Calculated properties

According to r²SCAN+rVV10, Cs2CdSnO4 (I-4) has a net magnetic moment μ of 0.0 μ_B/atom.
According to DFT-r2SCAN, orthorhombic Al4NiSr (Pmma) has a net magnetic moment μ of 0.0 μ_B/atom.
At the DFT-r2SCAN level, TiP4O12 (Pbcn) shows a net magnetic moment μ of 0.0 μ_B/atom.
At the DFT-HSE06 level, Sr4Al6O12Se (I-43m) shows a net magnetic moment μ of 0.0 μ_B/atom.